Calculated properties

[TASK] YFeF6 (Fm-3m), (001) surface, 4.1 Å film: net magnetization = 0.6 Bohr magnetons per atom
[r2SCAN] AuErRuSn (I-4m2): net magnetization = 0.8 Bohr magnetons per atom
[HSE06] Co4MoNb (P-3m1), (10-10) slab, slab thickness = 8.1 Å (remark: doubtful): net magnetization = 1.1 Bohr magnetons per atom
[rMS-RPBEl] FeOPdTe (P4/nmm): net magnetization = 0.9 Bohr magnetons per atom
[r2SCAN] AgCo2NiF8, (010) film, about 10 Å thick (on the ordered crystal's own axes), with H for the outermost F: net magnetization = 0.6 Bohr magnetons per atom
[PBEsol+SOC] N2TeU2 (I4/mmm): net magnetization = 0.7 Bohr magnetons per atom
[r2SCAN] CoMnNi8Pd2 (I4mm): net magnetization = 1.0 Bohr magnetons per atom
[PBEsol] Co2P2Ti (P-3m1), (11-20) slab, slab thickness = 3.6 Å: net magnetization = 0.3 Bohr magnetons per atom
[LDA] Cr2S4Zr (C2/m), (001) slab, slab thickness = 10.8 Å: net magnetization = 0.8 Bohr magnetons per atom
[r2SCAN] CoNi4Pt2, (100) film, about 8 Å thick, orientation given in the ordered crystal's axes, with gold in place of the outermost platinum (remark: doubtful: the cell isn't fully relaxed): net magnetization = 0.8 Bohr magnetons per atom
[r2SCAN] CrRh3 (Pm-3m), (111) surface, 4.3 Å film (remark: doubtful): net magnetization = 0.3 Bohr magnetons per atom
[r2SCAN] FePt4Zn (P4/mmm): net magnetization = 0.6 Bohr magnetons per atom
[PBEsol] rhombohedral EuFO, (0001) slab, slab thickness = 12.8 Å: net magnetization = 2.0 Bohr magnetons per atom
[PBEsol] CeNi2P2 (I4/mmm), (100) surface, 7.8 Å film: net magnetization = 0.1 Bohr magnetons per atom
[HSE06] Fe5Pt3PdNi (P4mm), (110) surface, 5.6 Å film: net magnetization = 1.9 Bohr magnetons per atom
[HSE06] B2CRh2Y, (100) film, about 8 Å thick, with copper in place of the outermost rhodium: net magnetization = 0.0 Bohr magnetons per atom